Calculated properties

* a-InGaZnO4, O atom (bonded to 1 In, 2 Ga and 1 Zn; 3.75 Å from the defect) at interstitial H (charge -1; as a hydroxyl; nearest metals Ga at 2.3 Å, Ga at 2.4 Å, Zn at 2.4 Å, In at 2.6 Å and Zn at 2.7 Å): r2SCAN (remark: not checked against measurements; a learned potential made the glass; it may ionize in a larger cell; metals trap two of the electrons, and in HSE06 such forms are almost never as stable as charge +1; includes a lasting rearrangement of the glass; without the cell's charged background, about 0.2 eV higher per unit of positive charge; with the core hole its sign may differ) O 1s binding energy shift without final-state effects, relative to the O average in the defect-free film 0.34 eV, O 1s binding energy shift in the initial-state approximation, relative to the same atom without the defect -0.21 eV